DFT results

Crystal	Symmetry	Functional	Result
Sc₆RuGa₅	Cmmm, No. 65	DFT (r2SCAN)	resistivity times mean free path along worst axis 42.1 ×10⁻¹⁶ Ω m²
CrSiAsO	Pmc2₁, No. 26	DFT (r2SCAN)	log moment slope with log volume 0.55; hydrostatic bulk modulus 90.3 GPa
C₄H₁₂N₂S₂Zn	C2/c, No. 15	r2SCAN+rVV10	mean Bader basin volume (N) 13.6 Å³; mean Bader basin volume (H) 5.7 Å³; mean Bader basin volume (Zn) 13.5 Å³; mean Bader basin volume (C) 8.4 Å³; mean Bader basin volume (S) 30.5 Å³
MnAu4	C2/m	DFT (r2SCAN)	states at Fermi level with spin-orbit coupling 0.33 per eV per atom
Ni₂Pt₇	P-31m, No. 162	DFT (r2SCAN)	shear modulus 86.4 GPa; Young's modulus 232 GPa; Poisson ratio 0.34; density 18.8 g/cm³; hydrostatic bulk modulus 247 GPa; universal anisotropy index 0.34
Sr₂PdPt	P4/mmm, No. 123	DFT (r2SCAN)	mean Bader charge (Sr) 1.33 e; mean Bader charge (Pd) -1.21 e; mean Bader charge (Pt) -1.45 e
MnIn2TiO6	R3	r2SCAN+U	electron mass (in the ab plane) 0.34 m_e; electron mass (along c) 0.50 m_e
Sr18Ni13O42	P1	hybrid DFT (HSE06)	calculated least direct gap 2.30 eV
K2NaMgF6	Fm-3m	DFT (r2SCAN)	unscreened plasma energy of free electrons 1.15 eV; lowest plasmon 1.13 eV; width of clear window above plasmon 10.40 eV; sunlight absorbed by an opaque piece 88 %; daylight through a 10 nm film 100 %; mean interband ε2 from 800 to 2500 nm 0.63
BiInO₃	C2/c, No. 15	DFT (r2SCAN)	r2SCAN gap without the coupling 3.44 eV
Mg₂RhAl₃	P6₃/mmc, No. 194	DFT (r2SCAN)	shear modulus 54.5 GPa; Young's modulus 138 GPa; Poisson ratio 0.27; density 3.86 g/cm³; hydrostatic bulk modulus 98.9 GPa; universal anisotropy index 0.04
TlPdGaF₆	P312, No. 149	hybrid DFT (HSE06)	calculated band gap 3.77 eV
Fe₂PtGe	P4/mmm, No. 123	DFT (r2SCAN)	interband ε2 (0.5 eV) 38; interband ε2 (0.75 eV) 31; interband ε2 (1 eV) 26; interband ε2 (1.25 eV) 23; interband ε2 (1.5 eV) 21; interband ε2 (2 eV) 14
Sc₄PtGaO	Cmcm, No. 63	DFT (r2SCAN)	absorption of a small sphere in water (400 to 700 nm) 18 μm²/μm³; absorption of a small sphere in water (700 to 1350 nm) 5.4 μm²/μm³
YPt₄Cu	F-43m, No. 216	DFT (r2SCAN)	reflectance (450 nm) 64 %; reflectance (550 nm) 59 %; reflectance (633 nm) 55 %; reflectance (650 nm) 54 %
Sr₂AgAu₄Sb₃	P-4m2, No. 115	hybrid DFT (HSE06)	calculated band gap 0.00 eV